Calculated properties

Task: estimate the r2SCAN+rVV10 result for an isolated slab with 8 metal-atom layers built from bulk antipolar Pbca Hf0.5Zr0.5O2 in the (201) orientation (indexed on a 10.0 × 5.2 × 5.1 Å cell, Hf and Zr in alternate planes, with 3 H2O taken up on each face per 75 Å² cell) (remark: not checked against measurements; sensitive to the arrangement of H).
Answer: mean bond length of O bound to 3 cations (at the face with the higher vacuum level) 2.10 Å, mean Bader charge of O bound to 3 cations (at the face with the higher vacuum level) -1.30 e, mean bond length of OH bound to 1 cation (at the face with the higher vacuum level) 1.98 Å, mean Bader charge of OH bound to 1 cation (at the face with the higher vacuum level) -0.65 e, mean bond length of OH bound to 2 cations (at the face with the higher vacuum level) 2.19 Å and mean Bader charge of OH bound to 2 cations (at the face with the higher vacuum level) -0.70 e